Computed values

Calculations on TlNd3Te2 [C2/m] with r²SCAN yield a bulk modulus of 54 GPa.